We ran DFT-r2SCAN on Zr6AuSn2 (P-62m) and found that its stiffness matrix element C11 is 195 GPa, its stiffness matrix element C12 is 78.4 GPa, its stiffness matrix element C13 is 93.6 GPa, its stiffness matrix element C33 is 139 GPa and its stiffness matrix element C44 is 71.2 GPa. When PdSc6S4 (Cmcm) is calculated with DFT-r2SCAN, the stiffness matrix element C11 is 170 GPa, the stiffness matrix element C12 is 78.9 GPa, the stiffness matrix element C13 is 51.3 GPa, the stiffness matrix element C22 is 158 GPa, the stiffness matrix element C23 is 62.1 GPa and the stiffness matrix element C33 is 179 GPa. When MoMnAs (F-43m) is calculated with DFT-r2SCAN, the stiffness matrix element C11 is 357 GPa, the stiffness matrix element C12 is 151 GPa and the stiffness matrix element C44 is 87.7 GPa. When Mg8InGa2 (P-1) is calculated with DFT-r2SCAN, the stiffness matrix element C24 is -0.2 GPa, the stiffness matrix element C25 is 0.4 GPa, the stiffness matrix element C26 is -0.6 GPa, the stiffness matrix element C34 is 1.2 GPa, the stiffness matrix element C35 is -1.6 GPa and the stiffness matrix element C36 is 1.5 GPa. We ran DFT-r2SCAN on SrRhF6 (R-3) and found that its stiffness matrix element C11 is 83.4 GPa, its stiffness matrix element C12 is 34.7 GPa, its stiffness matrix element C13 is 27.8 GPa, its stiffness matrix element C33 is 131 GPa, its stiffness matrix element C44 is 26.1 GPa and its stiffness matrix element C14 is 0.4 GPa. We ran DFT-r2SCAN on ScRhGa (P-62m) and found that its stiffness matrix element C11 is 169 GPa, its stiffness matrix element C12 is 130 GPa, its stiffness matrix element C13 is 121 GPa, its stiffness matrix element C33 is 131 GPa and its stiffness matrix element C44 is 49.8 GPa. When CeBr3 (P63/m) is calculated with r2SCAN+U, the stiffness matrix element C11 is 39.7 GPa, the stiffness matrix element C12 is 14.3 GPa, the stiffness matrix element C13 is 29.7 GPa, the stiffness matrix element C33 is 59.0 GPa and the stiffness matrix element C44 is 24.6 GPa. We ran r2SCAN+rVV10 on C13H23BN2 (P21) and found that its stiffness matrix element C11 is 30.2 GPa, its stiffness matrix element C12 is 4.4 GPa, its stiffness matrix element C13 is 7.2 GPa, its stiffness matrix element C22 is 20.3 GPa, its stiffness matrix element C23 is 9.4 GPa and its stiffness matrix element C33 is 26.4 GPa. When Ru2Al9 (P21/c) is calculated with DFT-r2SCAN, the stiffness matrix element C11 is 154 GPa, the stiffness matrix element C12 is 96.5 GPa, the stiffness matrix element C13 is 58.7 GPa, the stiffness matrix element C22 is 183 GPa, the stiffness matrix element C23 is 73.0 GPa and the stiffness matrix element C33 is 161 GPa. When Sn4Sb2P (R-3m) is calculated with r2SCAN+rVV10, the stiffness matrix element C11 is 103 GPa, the stiffness matrix element C12 is 32.2 GPa, the stiffness matrix element C13 is 28.5 GPa, the stiffness matrix element C33 is 79.2 GPa, the stiffness matrix element C44 is 41.7 GPa and the stiffness matrix element C14 is 13.5 GPa. We ran DFT-r2SCAN on Pd8Al2Se (P4/mmm) and found that its stiffness matrix element C11 is 221 GPa, its stiffness matrix element C12 is 131 GPa, its stiffness matrix element C13 is 139 GPa, its stiffness matrix element C33 is 212 GPa, its stiffness matrix element C44 is 76.7 GPa and its stiffness matrix element C66 is 75.6 GPa. We ran r2SCAN+rVV10 on Sr2SnTe3 (Immm) and found that its stiffness matrix element C11 is 67.5 GPa, its stiffness matrix element C12 is 9.2 GPa, its stiffness matrix element C13 is 39.0 GPa, its stiffness matrix element C22 is 101 GPa, its stiffness matrix element C23 is 9.5 GPa and its stiffness matrix element C33 is 69.4 GPa. When NbFeNiRh (Pmmm) is calculated with DFT-r2SCAN, the stiffness matrix element C11 is 300 GPa, the stiffness matrix element C12 is 179 GPa, the stiffness matrix element C13 is 161 GPa, the stiffness matrix element C22 is 289 GPa, the stiffness matrix element C23 is 152 GPa and the stiffness matrix element C33 is 369 GPa. We ran DFT-r2SCAN on NbMnRuSn (F-43m) and found that its stiffness matrix element C11 is 202 GPa, its stiffness matrix element C12 is 158 GPa and its stiffness matrix element C44 is 86.6 GPa. We ran r2SCAN+U on AmMoO4 (C2/c) and found that its stiffness matrix element C46 is 1.8 GPa. When CaPd2In7 (I4/mmm) is calculated with DFT-r2SCAN, the stiffness matrix element C11 is 114 GPa, the stiffness matrix element C12 is 31.6 GPa, the stiffness matrix element C13 is 47.4 GPa, the stiffness matrix element C33 is 105 GPa, the stiffness matrix element C44 is 27.3 GPa and the stiffness matrix element C66 is 29.2 GPa.